First-principles data

Within RPBE ΔSCF on r2SCAN+rVV10 geometries, an O atom (in O2S; bonded to S, and to Cu of the surface; one of 2 alike) of reacted SO2Cl2 (split into O2S (on Cu) and 2 × Cl (on Cu)) on clean Cu(111) (adsorbate coverage of 1.14 per nm²) (remark: not checked against measurements; other products may be lower) is found to have an O 1s binding energy shift relative to O bonded to S in gas-phase SO2Cl2 (work function of the adsorbate-free surface added) of -3.99 eV.